rhombohedral hafnium tin telluride (Hf<sub>2</sub>SnTe<sub>2</sub>) in R-3m; r²SCAN+rVV10; formation energy from the elements -0.67 eV atom⁻¹
tetragonal tin monophosphide; r²SCAN; average volume per atom 22.4 A^3/atom
AgCdScI6 in P312; HSE; theoretical band gap E<sub>g</sub> 2.56 eV
rubidium potassium terbium chloride (RbK2TbCl6) in R3; r²SCAN; average volume per atom 33.3 A^3/atom
monoclinic PdZr<sub>2</sub>SeS<sub>3</sub> in Pm; r²SCAN; average volume per atom 21.6 A^3/atom
Dy2Ti2O7 in Fd-3m; r²SCAN; crystal density 6.90 g/cm³; decomposition energy (negative if stable) 14 meV/atom [observed: density 6870 kg/m³]
tetragonal Ir<sub>2</sub>PtBe<sub>4</sub> intermetallic in I4/mmm; r²SCAN+rVV10; formation energy from the elements -0.66 eV atom⁻¹
orthorhombic Rb<sub>2</sub>SrGeSe<sub>4</sub> in P2<sub>1</sub>2<sub>1</sub>2; r²SCAN; formation energy from the elements -1.26 eV atom⁻¹
triclinic AgAu(SeO<sub>4</sub>)<sub>2</sub> in P1; r²SCAN+rVV10; crystal density 5.76 g/cm³; decomposition energy (negative if stable) 17 meV/atom; cohesion energy 3.42 eV atom⁻¹
cubic LiMgPd<sub>2</sub> intermetallic in Fm-3m; r²SCAN; line resistivity at 8 nm linewidth and 300 K (square cross-section, r2SCAN) 20.4 micro-ohm cm
rhombohedral gold scandium oxide (AuScO<sub>2</sub>) in R-3m; r²SCAN; highest hole effective mass in any crystal direction 1.70 mₑ; splitting between the top two valence bands at the VBM 1.47 eV; minimum energy separation to the next conduction band for states near the CBM 1.18 eV; minimum energy spacing between the highest and second-highest valence bands near the band edge 1.37 eV; magnitude of the exchange splitting of the conduction band edge 0.00 eV; energy separation between the VBM and the opposite-spin valence band edge 0.00 eV
rhombohedral Ba<sub>3</sub>GeSeS<sub>4</sub> in R3m; HSE; theoretical band gap E<sub>g</sub> 3.22 eV
monoclinic lithium neodymium titanium oxide (Li<sub>2</sub>Nd<sub>2</sub>Ti<sub>3</sub>O<sub>10</sub>) in P2<sub>1</sub>/c; r²SCAN, of the electrons alone, at long wavelengths; refractive index n 2.224; optical birefringence 0.107
Y2ScSi2 in P4/mbm; r²SCAN; maximum local magnetic moment 0.18 μ_B; magnetization 0.06 T; modulus of the electron spin polarization P(E<sub>F</sub>) 14 %
cubic LiCa<sub>2</sub>Ga intermetallic in Fm-3m; r²SCAN; ρ(300 K) 75.4 micro-ohm cm
monoclinic BeBP<sub>3</sub>O<sub>10</sub> in P2<sub>1</sub>; r²SCAN+rVV10; magnetization M 0.00 μB per atom
Ba7Ca in Im-3m; r²SCAN; average volume per atom 61.7 A^3/atom
orthorhombic hafnium beryllium silicide (Hf<sub>2</sub>BeSi) in Amm2; GGA-PBEsol; magnetization M 0.00 μB per atom
monoclinic Ta<sub>2</sub>B<sub>2</sub>O<sub>7</sub>(C<sub>2</sub>O<sub>4</sub>) in Cm; GGA-PBE; average volume per atom 18.1 A^3/atom
trigonal HgSbO<sub>3</sub> in P-31m; r²SCAN+rVV10; magnetization M 0.00 μB per atom
tetragonal potassium yttrium copper oxide (KYCu<sub>2</sub>O<sub>4</sub>) in P4/mmm; r²SCAN; average volume per atom 13.0 A^3/atom
ScSiBr in P-3m1; GGA-PBE; magnetization M 0.00 μB per atom
NaLi2Pd3 in R3m; r²SCAN; crystal density 5.96 g/cm³; decomposition energy (negative if stable) 56 meV/atom; cohesion energy 3.03 eV atom⁻¹; DOS(E<sub>F</sub>) 0.23 per eV per atom
trigonal PtSbTe in P3m1; r²SCAN+rVV10; formation energy from the elements -0.40 eV atom⁻¹
trigonal TeSe<sub>2</sub>O<sub>6</sub> in P-3; r²SCAN+rVV10; crystal density 4.63 g/cm³; cohesion energy 3.56 eV atom⁻¹
monoclinic InGaO<sub>3</sub> in C2/m; r²SCAN; high-frequency dielectric constant ε<sub>∞</sub> (r2SCAN) 3.87
cubic TlSbO<sub>3</sub> in Fd-3m; r²SCAN; conduction-band density of states effective mass 0.26 mₑ; electron effective mass in the lightest direction 0.27 mₑ; electron effective mass in the heaviest direction 0.27 mₑ; energy separation to the next conduction band at the CBM 0.75 eV; DOS effective mass m<sub>d</sub>* for holes 11.72 mₑ; minimum eigenvalue of the hole effective-mass tensor 2.46 mₑ
monoclinic molybdenum trioxide (MoO<sub>3</sub>) in P2<sub>1</sub>/c; r²SCAN+D4; crystal density 4.65 g/cm³ [observed: MoO3 (Pnma): density 4.7 g/cm³ (298 K)]
Cs2CaCl4 in I4/mmm; r²SCAN; high-frequency dielectric constant ε<sub>∞</sub> (r2SCAN) 2.51
monoclinic lithium zinc iodide (LiZnI<sub>5</sub>) in Cm; r²SCAN; average volume per atom 43.7 A^3/atom
TiSiS in P4/nmm; r²SCAN; average volume per atom 14.9 A^3/atom
BaZnGeSe4 in I222, carriers: electrons; a calculation of masses (PBEsol's bands fitted to HSE06's, with spin-orbit coupling); m<sub>e</sub>* (HSE06, lightest direction) 0.35 mₑ; HSE06 conduction-band effective mass in the heavy-mass direction 0.45 mₑ; electron density-of-states effective mass (HSE06) 0.40 mₑ; assured electron density-of-states effective mass (HSE06) 0.40 mₑ; HSE06 conduction-band complexity factor 1.0; assured N<sub>v</sub>*K* for electrons (HSE06) 1.0